{"formula": "fluorine in-diffusion at the Al-terminated (001) surface of θ-CuAl2", "case": "F coverage 5.5 nm⁻² (4 per cell), least strongly bound atom, lowest-energy adsorption site → lowest-energy subsurface site (depth ≤ 2.15 Å), others stay on the surface", "xc": "rev-vdW-DF2", "remark": "not checked against measurements; the saddle leads to a state with another adatom moved", "overall activation energy (no ZPE) [eV]": 1.85, "zero-point energy correction to the barrier [eV]": -0.02}
{"formula": "H diffusion into the Si-terminated C49-TiSi2(021) surface", "case": "axes a < c < b, the most weakly bound atom of an adsorbed layer of 9.8 H atoms/nm² (8 per cell), with the others left on the surface, from its most stable site on the surface to that up to 2.37 Å deep", "xc": "r²SCAN+rVV10 on rescaled rev-vdW-DF2 geometries", "remark": "not checked against measurements; the real surface would probably be partly covered by its own adatoms", "overall activation energy (no ZPE) [eV]": 1.13}
{"formula": "fluorinated wurtzite ZnO (10-10) surface with an F coverage of 11.9 nm⁻²", "case": "ligand transfer F* + MoO2Cl2 → Cl* + MoO2FCl, which hands Cl to a top Zn atom (originally bonded to 4 F and 1 O), 1.34 nm^2 surface supercell", "xc": "rev-vdW-DF2//r²SCAN+rVV10", "remark": "r2SCAN+rVV10 missed its lab check on barriers; a lower path may exist; a more strongly bound state lies off this path; includes a rearrangement after desorption; other bonds change too; the surface is metastable, as it has a lower form", "overall barrier including desorption (largest rise from any state to a later one) [eV]": 0.42}
{"formula": "F ingress at the Si-terminated (021) face of ZrSi2", "case": "axes c < a < b, 1.6 F atoms/nm², from its most stable site up to 2.58 Å deep to that 2.58 to 5.16 Å deep", "xc": "BEEF-vdW on rescaled rev-vdW-DF2 geometries", "remark": "not checked against measurements; the saddle leads to a state with a displaced host atom", "overall activation energy (no ZPE) [eV]": 0.78}
{"formula": "outward diffusion of O at the Ru(10-11) surface", "case": "the most weakly bound atom of an adsorbed layer of 10.6 O atoms/nm² (7 per cell), with the others left on the surface, from its most stable site up to 2.15 Å deep to that on the surface", "xc": "RPBE on rescaled rev-vdW-DF2 geometries", "remark": "not checked against measurements; a host atom moved far off its site", "overall activation energy (no ZPE) [eV]": 0.32}
{"formula": "fluorinated α-Al2O3(0001), with 10.2 F per nm²", "case": "ligand transfer F* + HCl → Cl* + HF, which hands Cl to a top Al atom (originally bonded to 2 O and 2 F), 1.37 nm² cell", "xc": "HSE06-D3(BJ)//r²SCAN+rVV10", "remark": "r2SCAN+rVV10 missed its lab check on barriers; a more strongly bound state lies off this path; no saddle was found; the starting site has a lower form", "overall barrier including desorption (largest rise from any state to a later one) [eV]": 0.47}